Calculated properties

wurtzite CoO(0001) with 5.7 bridging OH per nm² (a model of cobalt's native oxide) versus amorphous SiO2 with 4.1 OH per nm², initial uptake of tetraisopropoxohafnium with no inhibitor, precursor at 10 Pa; transition-state theory on r²SCAN+rVV10 (no better than guessing on published processes) (remark: this method missed its lab check on sticking probabilities; first steps on ideal surfaces, not a film's selectivity; one patch of a glass that a learned potential made; the slab has a lower form; this approach missed its lab check on selectivity; uptake on oxidised Co may be too high); log10 of the uptake rate ratio, surface-oxidized Co versus SiO2, 150 °C: 0.0; log10 of the uptake rate ratio, surface-oxidized Co versus SiO2, 250 °C: 0.0; log10 of the uptake rate ratio, surface-oxidized Co versus SiO2, 350 °C: 0.0